First-principles data

Crystal	Symmetry	Functional	Result
Cr1 Mn2 N1 Sn1	P4/mmm	r2SCAN	mean atoms-in-molecules (AIM) charge on Cr 0.84 e; mean atoms-in-molecules (AIM) charge on Mn 0.80 e; mean atoms-in-molecules (AIM) charge on Sn -0.76 e; mean atoms-in-molecules (AIM) charge on N -1.69 e
Pd20Sb7	R-3	r2SCAN	Pd–Sb nearest-neighbor distance 2.63 angstrom